Simulation summary

r2SCAN predicts that Ga₂InBSb₄ (P4̄m2, tetragonal) has an enthalpy of formation of 0.05 eV/atom.
r2SCAN gives In₃Ga₂NiLu₃ (P6̄2m, hexagonal) an enthalpy of formation of -0.63 eV/atom.
PET-OMat-S (machine-learned potential) predicts that ZnIrLaCa (Amm2, orthorhombic) has an enthalpy of formation of -0.51 eV/atom.
SevenNet-l3i5 (machine-learned potential) predicts that ordered Cd₀.₆Mg₀.₄Te (R3m, rhombohedral) has an enthalpy of formation of -0.64 eV/atom.
optB88-vdW predicts that Hg₂Mg₄STe₅ (P3m1, trigonal) (remark: doubtful: it includes the strain energy of another functional's geometry) has an enthalpy of formation of -0.60 eV/atom.
PET-OMat-S (machine-learned potential) gives PbZnNi₆ (P6̄m2, hexagonal) an enthalpy of formation of 0.05 eV/atom.
SCAN+rVV10 gives AuSb4 (I41/a) (remark: doubtful: it includes the strain energy of another functional's geometry) an enthalpy of formation of 0.14 eV/atom.
r2SCAN gives AlGa₅Sb₃As₃ (P3m1, trigonal) an enthalpy of formation of -0.31 eV/atom.
RPA@r2SCAN gives ZrLa₂CaO₆ (R3, rhombohedral) an enthalpy of formation of -3.57 eV/atom.
PET-MAD-S 1.6 (machine-learned potential) predicts that PoCl₂ (P4/mmm, tetragonal) (started as Pmmm) has an enthalpy of formation of -0.30 eV/atom.
HSE06 gives Zr2In (Cmcm) an enthalpy of formation of -0.29 eV/atom.
LDA gives Co4PdNi (P-6m2) (remark: doubtful: it includes the strain energy of another functional's geometry) an enthalpy of formation of 0.10 eV/atom.